{"compound": "Y11GaW12O48", "space_group": "P1", "method": "r²SCAN+U", "remark": "the magnetic order is undecided", "maximum local magnetic moment [μB]": 0.44, "net magnetization [T]": 0.15, "magnetic energy difference ΔE = E_other − E_FM (lowest-energy other order) [meV per magnetic atom]": 0.0}